DFT results

elementary step CHCHCC* + * → CHCC* + CH* on Ru(10-15) by harmonic transition-state theory on r2SCAN+rVV10//rev-vdW-DF2 (remark: the same calculation in rev-vdW-DF2 missed its lab check on barriers) => 200 °C forward rate constant, log10(k/s⁻¹) 3.0, 300 °C forward rate constant, log10(k/s⁻¹) 4.9, 400 °C forward rate constant, log10(k/s⁻¹) 6.2, base-10 logarithm of the per-site reverse rate constant in s⁻¹ at 300 °C and unit coverages 0.9
Si2H6(ads) → SiH3SiH2(ads) + H(ads) on Mo(110) at a Si precoverage of 10.7 nm⁻², in-plane cell area 1.12 nm² by harmonic transition-state theory on rev-vdW-DF2 (remark: this method missed its lab check on clean surfaces' barriers) => 200 °C forward rate constant, log10(k/s⁻¹) 10.6, 300 °C forward rate constant, log10(k/s⁻¹) 10.8, 400 °C forward rate constant, log10(k/s⁻¹) 11.0, base-10 logarithm of the per-site reverse rate constant in s⁻¹ at 300 °C and unit coverages 2.0, reactive sticking coefficient at 300 °C (log10) -1.1